First-principles data

We ran r2SCAN on r2SCAN+rVV10 geometries on a C atom (bonded to 2 H and 2 F) of intact adsorbed CH2F2 on amorphous Al2O3 with 7.2 OH per nm² (coverage 0.90 per nm²) (remark: one small patch, and a learned potential made the glass; the surface is metastable, as it has a lower form) and found that its net Bader charge of the carbon atom in the ground state is 1.02 e.

When a C atom (bonded to H, O and C) of intact adsorbed MeCHO on Ru(0001), with a quarter layer of O in hcp hollows (2×2) (coverage 0.99 per nm²) is calculated with r2SCAN on r2SCAN+rVV10 geometries, the net Bader charge of the carbon atom in the ground state is 0.88 e, the final-state Bader charge of C, including the core-hole charge is -0.23 e and the change in adsorbate Bader electron population from the ground state to the core-hole state (overestimates electron transfer) is 1.04.

When a C atom (bonded to 3 H and N; one of 2 alike) of intact adsorbed SiMe3(NMe2) on p(2×2) asymmetric-dimer reconstruction of clean Si(100) (surface concentration Γ = 0.85 nm⁻²) is calculated with r2SCAN on r2SCAN+rVV10 geometries, the net Bader charge of the carbon atom in the ground state is 0.23 e, the final-state Bader charge of C, including the core-hole charge is -0.82 e and the change in adsorbate Bader electron population from the ground state to the core-hole state (overestimates electron transfer) is 0.21.

When a C atom (in C2H7HfO2; bonded to 3 H and O; one of 2 alike) of the adsorbed product of the step O-Hf(OMe)3* → O-HfH(OMe)2* + H2C=O (earlier: Hf(OMe)4 monomer binds at O-H and loses OMe as MeOH) on α-cristobalite SiO2(101) with 4.9 single silanols per nm² (coverage 0.61 per nm²) is calculated with r2SCAN on r2SCAN+rVV10 geometries (remark: the product may have lower forms), the net Bader charge of the carbon atom in the ground state is 0.57 e, the final-state Bader charge of C, including the core-hole charge is -0.57 e, the change in adsorbate Bader electron population from the ground state to the core-hole state (overestimates electron transfer) is 0.11 and the range (max − min) of C 1s shifts over like atoms in the initial-state approximation is 0.22 eV.

When a C atom (in C8H25HfN4; bonded to 3 H and N; C-N 1.47 Å; one of 2 alike) of reacted Hf(NMe2)4 (turned into C8H25HfN4 (with H from the slab, on Hf and O)) on hydroxylated m-HfO2(001) at a bridging OH coverage of 7.6 nm⁻² (surface concentration Γ = 0.95 nm⁻²) is calculated with r2SCAN on r2SCAN+rVV10 geometries (remark: other products may be lower), the net Bader charge of the carbon atom in the ground state is 0.37 e, the final-state Bader charge of C, including the core-hole charge is -0.82 e and the change in adsorbate Bader electron population from the ground state to the core-hole state (overestimates electron transfer) is 0.14.

When a C atom (in C2H6N; bonded to 3 H and N; C-N 1.46 Å) of reacted Ta(NMe2)5 (split into C8H24N4Ta (on Mo and O) and C2H6N (on Mo)) on Mo(110) surface with a 1/2 ML (2×1) oxygen overlayer in threefold sites (surface concentration Γ = 0.89 nm⁻²) is calculated with r2SCAN on r2SCAN+rVV10 geometries (remark: other products may be lower), the net Bader charge of the carbon atom in the ground state is 0.35 e, the final-state Bader charge of C, including the core-hole charge is -0.75 e and the change in adsorbate Bader electron population from the ground state to the core-hole state (overestimates electron transfer) is 0.56.

When a C atom (in C9H15Pt; bonded to 3 H and Pt; C-Pt 2.05 Å) of the adsorbed product of the step Pt(MeCp)Me3 → C9H15Pt* + H* (Pt(MeCp)Me3 dissociates at a C-H bond of the ring's methyl) on clean Ir(111) surface (surface concentration Γ = 0.98 nm⁻²) is calculated with r2SCAN on r2SCAN+rVV10 geometries (remark: the product may have lower forms; a charge-transfer final state, so the main line may lie higher), the final-state Bader charge of C, including the core-hole charge is -1.06 e and the change in adsorbate Bader electron population from the ground state to the core-hole state (overestimates electron transfer) is 0.80.